Simulation summary

compound, system, theory, remark, quadrupole coupling C_Q of ⁷¹Ga [MHz], field-gradient asymmetry η
InGaZnO₄ (amorphous), "Ga atom (bonded to 4 O; 2.83 Å from the defect) at interstitial H (charge -1; as H on metal; nearest metals Zn at 1.8 Å, In at 2.0 Å, Ga at 2.8 Å, Ga at 3.1 Å and In at 3.2 Å)", r²SCAN, "such values missed their lab check; a learned potential made the glass; usually not the lowest form at this charge; the sign means little, as η is near 1", -14.0, 0.93